Within r2SCAN meta-GGA, a (001) slab of tin(IV) sulfide (SnS2) (space group Fd-3m, No. 227) (slab thickness = 7.9 Å) is found to have a surface energy of 0.39 J/m².
A (010) slab of Mg5ZnO6 (space group Cmmm, No. 65) (slab thickness = 12.7 Å) was studied in SevenNet-0 (machine-learned potential), where its surface energy equals 0.84 J/m².
A (100) slab of Fe3Co (space group Pmma, No. 51) (slab thickness = 4.0 Å) was studied in EAM (force field), where its surface energy equals 1.60 J/m².
A (100) slab of PbFCl-type praseodymium oxychloride (slab thickness = 4.0 Å) was studied in GGA-PBE, where its surface energy equals 0.25 J/m².
A (11-20) slab of Ga2AlAsSb2 (space group P3m1, No. 156) (slab thickness = 6.4 Å) was studied in PET-OMAD-S (machine-learned potential), where its surface energy equals 0.56 J/m².
A (100) slab of Al2B3N5 (space group C2, No. 5) (slab thickness = 6.3 Å) was studied in GGA-PBEsol, where its surface energy equals 2.37 J/m².
Within r2SCAN meta-GGA, a (11-20) slab of O3-type sodium ferrite (slab thickness = 7.6 Å) (remark: not the ground state; doubtful: it includes the strain energy of another functional's geometry) is found to have a surface energy of 1.28 J/m².
Within PET-OMat-S (machine-learned potential), a (10-10) slab of TaMoN2 (space group P-3m1, No. 164) (slab thickness = 7.5 Å) is found to have a surface energy of 1.94 J/m².
A (001) slab of ThPd (space group Pnma, No. 62) (slab thickness = 11.6 Å) was studied in GGA-PBEsol, where its surface energy equals 1.57 J/m².
A (110) slab of cadmium telluride (CdTe) (slab thickness = 6.8 Å) was studied in revPBE+D3 (remark: doubtful: it includes the strain energy of another functional's geometry), where its surface energy equals 0.45 J/m².
Within GGA-PBEsol, the (11-20) surface of CdHgZnS3 (space group P3m1) (8.0 Å film) is found to have a surface energy of 0.32 J/m².
A (010) slab of SnGeTe2 (space group Cm, No. 8) (slab thickness = 8.6 Å) was studied in GGA-PBE (remark: doubtful: it includes the strain energy of another functional's geometry), where its surface energy equals 0.19 J/m².
A (11-20) slab of TiSiC2 (space group R3m, No. 160) (slab thickness = 6.3 Å) was studied in DFT-LDA (remark: doubtful: it includes the strain energy of another functional's geometry), where its surface energy equals 2.39 J/m².
Within vdW-DF-cx, a (100) slab of rutile-type palladium(II) fluoride (space group P4_2/mnm, No. 136) (slab thickness = 12.0 Å) (remark: doubtful: it includes the strain energy of another functional's geometry) is found to have a surface energy of 0.66 J/m².
Within GGA-PBE, a (11-20) slab of SrMgSeTe (space group R3m, No. 160) (slab thickness = 6.5 Å) is found to have a surface energy of 0.48 J/m².
A (100) slab of WCrSi4 (space group C2/m, No. 12) (slab thickness = 15.3 Å) was studied in SevenNet-l3i5 (machine-learned potential), where its surface energy equals 1.48 J/m².